Calculated properties

Calculations on ZnCd<sub>2</sub>Te<sub>3</sub> (Imm2) with r2SCAN yield a hole effective mass m<sub>h</sub>* harmonically averaged over directions of 0.216 m₀.

With vdW-DF2, we obtain for Mg<sub>2</sub>PI (R3m) a hole effective mass m<sub>h</sub>* harmonically averaged over directions of 0.447 m₀, a Hill shear modulus of 8.71 GPa, a modulus of elasticity (Hill average) of 23.09 GPa, an elastic tensor component C<sub>11</sub> of 57.08 GPa and an elastic tensor component C<sub>12</sub> of 23.01 GPa.

With mBJ, we obtain for ordered Li<sub>0.25</sub>Na<sub>1.75</sub>O (C2/m) (remark: doubtful) a hole effective mass m<sub>h</sub>* harmonically averaged over directions of 3.402 m₀.

Calculations on Zn<sub>3</sub>Sn<sub>2</sub>O<sub>5</sub> (Imm2) with AM05 yield a hole effective mass m<sub>h</sub>* harmonically averaged over directions of 0.970 m₀.

Calculations on Mn<sub>2</sub>Ca<sub>3</sub>O<sub>7</sub> (Cmcm) (-1.2% (001) biaxial strain) with PBEsol yield a hole effective mass m<sub>h</sub>* harmonically averaged over directions of 2.235 m₀, a largest local spin magnetic moment μ<sub>spin</sub> of 2.602 Bohr magnetons, a ΔE vs. the undeformed cell of 3.693 meV per atom and an average in-plane stress (tensile positive) of -4.254 GPa.

Calculations on AlGa<sub>6</sub>P<sub>2</sub>As<sub>5</sub> (R3m) (+2% strain along the [0001] axis, no transverse cell relaxation) with r2SCAN yield a hole effective mass m<sub>h</sub>* harmonically averaged over directions of 0.174 m₀, a ΔE vs. the undeformed cell of 4.160 meV per atom and a longitudinal stress in uniaxial tension (+) or compression (−) of 3.093 GPa.

Calculations on chalcopyrite SnZnP<sub>2</sub> (I-42d) with PBE yield a hole effective mass m<sub>h</sub>* harmonically averaged over directions of 0.135 m₀.

With PBE, we obtain for GeZnO<sub>2</sub> (Pmn2<sub>1</sub>) a hole effective mass m<sub>h</sub>* harmonically averaged over directions of 1.298 m₀.